crystal & symmetry & case & method & result \\
\hline
strontium bismuth copper sulfide (SrBiCuS3) & Pnma, No. 62 & - & r²SCAN & shear modulus G 26.9 GPa; Young's modulus of elasticity 68.7 GPa \\
Si24O47 & P2 & - & r2SCAN+rVV10 & density ρ 2.34 g/cm^3; ΔE vs. competing phases 50 meV atom⁻¹; cohesive energy per atom 6.50 eV per atom \\
TiWAl2 intermetallic & I4/mmm, No. 139 & - & r²SCAN & √⟨v_F²⟩ 5.12 10⁵ m/s; unscreened plasma frequency along a 3.97 eV; ωp (E ∥ b) 3.97 eV; intraband plasma frequency for c-axis polarisation 5.82 eV \\
Mg5Pd6Bi intermetallic & P4/mmm, No. 123 & - & r²SCAN & E_f -0.62 eV per atom \\
TiAgAl intermetallic & P2/m, No. 10 & - & r²SCAN & E_f -0.24 eV per atom \\
Ra3Hf8N12 & P-3m1 & - & r²SCAN & incompressibility 154 GPa \\
Sc2InGe2 & P4/mbm & (100) surface & r²SCAN & workfunction 4.06 eV \\
nickel cobalt tin telluride (NiCo3Sn6Te6) & R-3, No. 148 & (10-11) face & r²SCAN & γ_surf 0.56 J/m² \\
mercury zinc beryllium telluride (HgZn2BeTe4) & P-42m, No. 111 & (110) face & r2SCAN+rVV10 & γ_surf 0.39 J/m² \\
Ta7Nb6Te26 & R-3c & - & r2SCAN+D4 & E_f -0.45 eV per atom \\
AuGa31As8P24 & R3m, No. 160 & - & r2SCANh & volume 20.8 A^3/atom \\
CsRbAgNbS4 & C2/c, No. 15 & - & r2SCAN+rVV10 & E_f -1.21 eV per atom \\
Mn8Sb16O33 & Pm, No. 6 & - & r2SCAN+U & magnetic moment per atom 0.00 μ_B/atom \\
Y2Hf3CN4 & R-3m & (10-110) surface & r²SCAN & r2SCAN E_ads(NH3, molecular) -0.75 eV \\
SrCoGa6 intermetallic & P4/mmm, No. 123 & (111) face, nonmagnetic calculation & r²SCAN & γ_surf 1.09 J/m² \\
ordered Ga0.5Al1.5Te3 & P2_1, No. 4 & - & DD-r2SCANH with spin-orbit coupling & Eg^dir − Eg (DD-r2SCANH) 0.40 eV \\
Mg5RhPd5Bi intermetallic & P4/nmm, No. 129 & (001) face & r²SCAN & r2SCAN E_ads(H2S, molecular) -0.17 eV \\
Mg7Ru2O9 & P-31m & - & r²SCAN & incompressibility 183 GPa \\
cesium titanium tantalum sulfide (CsTiTa2S6) & P6_3/mcm, No. 193 & (0001) face & r²SCAN & γ_surf 0.21 J/m² \\
silver telluride (AgTe) & Pmmn, No. 59 & (101) face & r2SCAN+D4 & workfunction 4.64 eV \\
niobium thallium telluride (Nb5Tl2Te2) & P4/mmm, No. 123 & - & GGA-PBEsol & E_f -0.17 eV per atom \\
NiTeSe & P3m1, No. 156 & (0001) face, nonmagnetic calculation & r2SCAN+rVV10 & γ_surf 0.33 J/m² \\
vanadium tungsten oxide (V2W2O11) & Pnma, No. 62 & - & r²SCAN & incompressibility 25 GPa \\
barium chromium phosphide (Ba3Cr4P4) & I4/mmm, No. 139 & - & HSE & theoretical energy band gap 0.00 eV \\